formula & symmetry & method & DMFT-calculated electronic gap of the paramagnet [eV] & max. local √⟨m_z²⟩ (DMFT) [Bohr magnetons] & largest PM-state long-lived site magnetic moment along one axis calculated with DMFT [Bohr magnetons] \\
\hline
Mn5Ga6 & No. 12 & PBEsol+DMFT at 600 K with a fixed double counting, paramagnetic & 0.0 & 3.32 & 3.08 \\